{"compound": "breaking of the Ga-N bond in a cluster model of GaN, Ga(OH)2(H2O)-NH2, on reaction with HBr in the aqueous phase", "system": "microsolvated by 3 additional H2O, c(preassociated etchant) = 1 mol/L, entering ligand first adds to the metal center", "method": "r2SCAN-D4/SMD//B3LYP-D4", "remark": "this method missed its lab check; the metal has fewer neighbors than in many solids, so may react far more easily than its film; the metal may hold too few waters; ωB97M-V's barriers on metals are below measured ones", "effective activation Gibbs energy at 25 °C (maximum rise above the lowest preceding minimum, reactants included) [kJ mol⁻¹]": 36.7, "log10(k_Eyring/s⁻¹) per bond at 25 °C with 1 mol/L pre-associated etchant": 6.4}
{"compound": "nucleophilic cleavage by F⁻ of the Si–N bond in the Si(NHSiH3)2(NH2)-NH2 cluster model of Si3N4 in aqueous media", "system": "3 additional explicit water molecules, 1 M etchant, associative mechanism", "method": "PBE0-D3(BJ)/SMD//B3LYP-D4", "remark": "this method missed its lab check; ωB97M-V's Si-N barriers are far below those from measured etch rates", "effective activation Gibbs energy at 25 °C (maximum rise above the lowest preceding minimum, reactants included) [kJ mol⁻¹]": 60.7, "decadic logarithm of the Eyring–Polanyi rate per bond in s⁻¹ at 25 °C with etchant at 1 mol dm⁻³": 2.2}
{"compound": "oxidation of the Si–H bond in the silicon cluster model SiH2(SiH3)–H by peracetic acid in water", "system": "3 additional explicit water molecules, 1 M etchant, single-step oxidation, alternative to the lowest pathway found", "method": "ωB97M-V/C-PCM//B3LYP-D4", "remark": "this method missed its lab check; probably too high, as this functional overestimates saddles with a long O-O bond", "effective activation Gibbs energy at 25 °C (maximum rise above the lowest preceding minimum, reactants included) [kJ mol⁻¹]": 156.6}
{"compound": "wet-chemical oxidation of SiGe by aqueous H2O2 as modeled at the Si-Si bond of the SiH(GeH3)(SiH3)-SiH3 cluster", "system": "3 additional explicit water molecules, 1 M etchant, single-step oxidation, alternative to the lowest pathway found", "method": "ωB97M-V/C-PCM//B3LYP-D4", "remark": "this method missed its lab check", "effective activation Gibbs energy at 25 °C (maximum rise above the lowest preceding minimum, reactants included) [kJ mol⁻¹]": 152.8}
{"compound": "Si–O bond cleavage in SiF3-OSi(CH3)3 (silylated oxide or low-k film cluster model) by HF2⁻ in aqueous solution", "system": "3 additional explicit water molecules, 1 M etchant, associative mechanism", "method": "r2SCAN-D4/SMD//B3LYP-D4", "remark": "this method missed its lab check; rough, as its top isn't a saddle", "effective activation Gibbs energy at 25 °C (maximum rise above the lowest preceding minimum, reactants included) [kJ mol⁻¹]": 27.8, "decadic logarithm of the Eyring–Polanyi rate per bond in s⁻¹ at 25 °C with etchant at 1 mol dm⁻³": 7.9}
{"compound": "cleavage of the Si–C bond in Si(OH)2F-CH3, a molecular model of low-k organosilicate glass, by the HF2⁻ ion in water", "system": "with 3 extra explicit water molecules and 1 M etchant, via an associative route other than the lowest route identified", "method": "ωB97M-V/SMD//B3LYP-D4", "remark": "this method missed its lab check", "effective activation Gibbs energy at 25 °C (maximum rise above the lowest preceding minimum, reactants included) [kJ mol⁻¹]": 143.0}
{"compound": "H2PO4⁻-mediated Ga–N bond scission in the GaN model cluster Ga(OH)2(H2O)-NHGa(OH)2(H2O) in water", "system": "3 additional explicit H₂O, etchant at 1 mol L⁻¹, path starting with binding of the new group at the metal center", "method": "PBE0-D3(BJ)/SMD//B3LYP-D4", "remark": "this method missed its lab check; the metal has fewer neighbors than in many solids, so may react far more easily than its film; the metal may hold too few waters; ωB97M-V's barriers on metals are below measured ones; forms with a further bridge, which can be much lower, were left out", "effective activation Gibbs energy at 25 °C (maximum rise above the lowest preceding minimum, reactants included) [kJ mol⁻¹]": 61.9, "decadic logarithm of the Eyring–Polanyi rate per bond in s⁻¹ at 25 °C with etchant at 1 mol dm⁻³": 2.0}
{"compound": "the aqueous cleavage of the Si-N bond of Si(OH)3-NHBH2 (a cluster model of SiBN) by water (helped by H3PO4)", "system": "3 further explicit waters, etchant at 1 mol/L, direct path with no adduct", "method": "LC-ωPBE-D3(BJ)/SMD//B3LYP-D4", "remark": "this method missed its lab check; ωB97M-V's Si-N barriers are far below those from measured etch rates", "effective activation Gibbs energy at 25 °C (maximum rise above the lowest preceding minimum, reactants included) [kJ mol⁻¹]": 95.7, "decadic logarithm of the Eyring–Polanyi rate per bond in s⁻¹ at 25 °C with etchant at 1 mol dm⁻³": -4.0}
{"compound": "aqueous cleavage of the Si-O bond of Si(CH3)2-O in the ring Si(CH3)2O(SiH2O)2 (a cluster model of a low-k organosilicate) by HF", "system": "3 additional explicit water molecules, 1 M etchant, associative mechanism", "method": "ωB97M-V/C-PCM//B3LYP-D4", "remark": "this method missed its lab check", "effective activation Gibbs energy at 25 °C (maximum rise above the lowest preceding minimum, reactants included) [kJ mol⁻¹]": 103.4, "decadic logarithm of the Eyring–Polanyi rate per bond in s⁻¹ at 25 °C with etchant at 1 mol dm⁻³": -5.3}
{"compound": "Hf–O scission reaction between HF and a water-solvated hafnium silicate cluster (Hf(OH)3-OSi(OH)3)", "system": "3 additional explicit H₂O, etchant at 1 mol L⁻¹, path starting with binding of the new group at the metal center", "method": "LC-ωPBE-D3(BJ)/SMD//B3LYP-D4", "remark": "this method missed its lab check; the metal has fewer neighbors than in many solids, so may react far more easily than its film; the metal may hold too few waters; ωB97M-V's barriers on metals are below measured ones; forms with a further bridge, which can be much lower, were left out", "effective activation Gibbs energy at 25 °C (maximum rise above the lowest preceding minimum, reactants included) [kJ mol⁻¹]": 60.8, "decadic logarithm of the Eyring–Polanyi rate per bond in s⁻¹ at 25 °C with etchant at 1 mol dm⁻³": 2.1}
{"compound": "acidic Ta–N hydrolysis of TaO(OH)2-NHTaO(OH)2 (oxidized Ta nitride surface cluster) with H3O⁺(aq)", "system": "with 3 extra water molecules treated explicitly, 1 mol L⁻¹ etchant, via hydrolysis", "method": "PBE0-D3(BJ)/SMD//B3LYP-D4", "remark": "this method missed its lab check; the metal has fewer neighbors than in many solids, so may react far more easily than its film; the metal may hold too few waters; ωB97M-V's barriers on metals are below measured ones; forms with a further bridge, which can be much lower, were left out", "effective activation Gibbs energy at 25 °C (maximum rise above the lowest preceding minimum, reactants included) [kJ mol⁻¹]": 39.2, "decadic logarithm of the Eyring–Polanyi rate per bond in s⁻¹ at 25 °C with etchant at 1 mol dm⁻³": 5.9}
{"compound": "aqueous reaction in which H2O2 oxidizes the silicon–silicon bond of Si(OH)2-Si on an edge of the hydrogen-capped ten-silicon cage representing the silicon (100) face", "system": "3 additional explicit water molecules, 1 M etchant, stepwise oxidation, alternative to the lowest pathway found", "method": "PBE0-D3(BJ)/SMD//B3LYP-D4", "remark": "this method missed its lab check", "effective activation Gibbs energy at 25 °C (maximum rise above the lowest preceding minimum, reactants included) [kJ mol⁻¹]": 74.4}
{"compound": "the aqueous cleavage of the B-O bond of B(OH)2-OSi(OH)3 (a cluster model of borosilicate glass) by HF with H3PO4", "system": "3 further explicit waters, etchant at 1 mol/L, its parts already together, an alternative to the lowest path found, associative path", "method": "ωB97M-V/SMD//B3LYP-D4", "remark": "this method missed its lab check", "effective activation Gibbs energy at 25 °C (maximum rise above the lowest preceding minimum, reactants included) [kJ mol⁻¹]": 61.7}
{"compound": "attack by HF(aq) on the SiON model cluster Si(NHSiH3)(OSiH3)(OH)-OSiH3 with rupture of the Si–O bond", "system": "with 3 extra explicit water molecules and 1 M etchant, via an associative route other than the lowest route identified", "method": "ωB97M-V/C-PCM//B3LYP-D4", "remark": "this method missed its lab check; a structure keeps a stray imaginary mode", "effective activation Gibbs energy at 25 °C (maximum rise above the lowest preceding minimum, reactants included) [kJ mol⁻¹]": 62.4}
{"compound": "Ge-H bond cleavage in GeH(SiH3)F-H (SiGe cluster model) by aqueous OH⁻", "system": "with 3 extra explicit water molecules and 1 M etchant, via an associative route other than the lowest route identified", "method": "DLPNO-CCSD(T)/CBS//B3LYP-D4 plus ωB97M-V/SMD solvation", "remark": "this method missed its lab check; rough, as a constrained structure stands in for a saddle; ωB97M-V's barriers for Ge and SiGe are far above those from measured etch rates", "effective activation Gibbs energy at 25 °C (maximum rise above the lowest preceding minimum, reactants included) [kJ mol⁻¹]": 109.5}
{"compound": "aqueous cleavage of the Sn-O bond of Sn(OH)3-OGa(OH)2(H2O) (a cluster model of an oxide of In, Ga, Zn or Sn, such as IGZO or ITO) by HF2⁻", "system": "3 additional explicit H₂O, etchant at 1 mol L⁻¹, path starting with binding of the new group at the metal center", "method": "PBE0-D3(BJ)/SMD//B3LYP-D4", "remark": "this method missed its lab check; the metal has fewer neighbors than in many solids, so may react far more easily than its film; the metal may hold too few waters; ωB97M-V's barriers on metals are below measured ones; forms with a further bridge, which can be much lower, were left out", "effective activation Gibbs energy at 25 °C (maximum rise above the lowest preceding minimum, reactants included) [kJ mol⁻¹]": 42.3, "decadic logarithm of the Eyring–Polanyi rate per bond in s⁻¹ at 25 °C with etchant at 1 mol dm⁻³": 5.4}
{"compound": "acid hydrolysis of the Si–O bond in the SiO2 cluster model SiF3-OSi(OH)F2 by aqueous H3O⁺", "system": "with 3 extra explicit solvent waters and 1 molar etchant, a second alternative (associative) to the lowest-lying pathway found", "method": "r2SCAN-D4/SMD//B3LYP-D4", "remark": "this method missed its lab check; probably too high, as the hydronium must stay beside the bond", "effective activation Gibbs energy at 25 °C (maximum rise above the lowest preceding minimum, reactants included) [kJ mol⁻¹]": 71.4}
{"compound": "aqueous cleavage of the Si-N bond of Si(OH)-NH at a corner of the cage Si4(NH)6, whose other corners bear H (a cluster model of silicon nitride) by acid hydrolysis with H3O⁺", "system": "3 additional explicit water molecules, 1 M etchant, associative mechanism", "method": "LC-ωPBE-D3(BJ)/SMD//B3LYP-D4", "remark": "this method missed its lab check; ωB97M-V's Si-N barriers are far below those from measured etch rates", "effective activation Gibbs energy at 25 °C (maximum rise above the lowest preceding minimum, reactants included) [kJ mol⁻¹]": 17.2, "decadic logarithm of the Eyring–Polanyi rate per bond in s⁻¹ at 25 °C with etchant at 1 mol dm⁻³": 9.8}
{"compound": "aqueous cleavage of the Si-O bond of Si(OSi(OH)3)F2-OSi(OH)3 (a cluster model of SiO2) by water", "system": "alt. to lowest path found, associative mechanism, pure H₂O, 3 additional explicit H₂O", "method": "r2SCAN-D4/SMD//B3LYP-D4", "remark": "this method missed its lab check", "effective activation Gibbs energy at 25 °C (maximum rise above the lowest preceding minimum, reactants included) [kJ mol⁻¹]": 39.9}
{"compound": "Si-H bond oxidation by aqueous HO2⁻ (SiGe cluster model Si(GeH3)(SiH3)2-H)", "system": "extra explicit H2O: 3, etchant: 1 mol/L, reaction type: multistep oxidation", "method": "ωB97M-V/SMD//B3LYP-D4", "remark": "this method missed its lab check; probably too high, as this functional overestimates saddles with a long O-O bond", "effective activation Gibbs energy at 25 °C (maximum rise above the lowest preceding minimum, reactants included) [kJ mol⁻¹]": 94.2, "decadic logarithm of the Eyring–Polanyi rate per bond in s⁻¹ at 25 °C with etchant at 1 mol dm⁻³": -3.7, "log k2 (Eyring, per bond, k2 in M⁻¹ s⁻¹, 25 °C, infinite dilution)": -3.7}
{"compound": "aqueous-phase oxidation of GeF3-SiH3 (a cluster representing SiGe) at the Ge-Si bond by the HO2⁻ ion", "system": "extra explicit H2O: 3, etchant: 1 mol/L, reaction type: multistep oxidation", "method": "ωB97M-V/C-PCM//B3LYP-D4", "remark": "this method missed its lab check; ωB97M-V's barriers for Ge and SiGe are far above those from measured etch rates", "effective activation Gibbs energy at 25 °C (maximum rise above the lowest preceding minimum, reactants included) [kJ mol⁻¹]": 73.0, "decadic logarithm of the Eyring–Polanyi rate per bond in s⁻¹ at 25 °C with etchant at 1 mol dm⁻³": 0.0}
{"compound": "attack by HF(aq) on the SiON model cluster SiF3-OSi(NH2)3 with rupture of the Si–O bond", "system": "3 additional explicit water molecules, 1 M etchant, associative mechanism", "method": "PBE0-D3(BJ)/SMD//B3LYP-D4", "remark": "this method missed its lab check", "effective activation Gibbs energy at 25 °C (maximum rise above the lowest preceding minimum, reactants and off-path minima included) [kJ mol⁻¹]": 42.3, "decadic logarithm of the Eyring–Polanyi rate per bond in s⁻¹ at 25 °C with etchant at 1 mol dm⁻³": 5.4}
{"compound": "the aqueous cleavage of the Zn-O bond of Zn(OH)(H2O)2-OSn(OH)3 (a cluster model of an oxide of In, Ga, Zn or Sn, such as IGZO or ITO) by F⁻", "system": "3 further explicit waters, etchant at 1 mol/L, a path on which the metal first binds the new group", "method": "ωB97M-V/SMD//B3LYP-D4", "remark": "this method missed its lab check; the metal has fewer neighbors than in many solids, so may react far more easily than its film; the metal may hold too few waters; ωB97M-V's barriers on metals are below measured ones; forms with a further bridge, which can be much lower, were left out", "effective activation Gibbs energy at 25 °C (maximum rise above the lowest preceding minimum, reactants included) [kJ mol⁻¹]": 38.5, "decadic logarithm of the Eyring–Polanyi rate per bond in s⁻¹ at 25 °C with etchant at 1 mol dm⁻³": 6.1}
{"compound": "Si–N bond cleavage in the silicon oxynitride cluster model Si(NHSiH3)(OSiH3)(OH)-NHSiH3 by OH⁻ in aqueous solution", "system": "3 additional explicit water molecules, 1 M etchant, associative mechanism", "method": "ωB97M-V/C-PCM//B3LYP-D4", "remark": "this method missed its lab check; ωB97M-V's Si-N barriers are far below those from measured etch rates", "effective activation Gibbs energy at 25 °C (maximum rise above the lowest preceding minimum, reactants included) [kJ mol⁻¹]": 37.0, "decadic logarithm of the Eyring–Polanyi rate per bond in s⁻¹ at 25 °C with etchant at 1 mol dm⁻³": 6.3}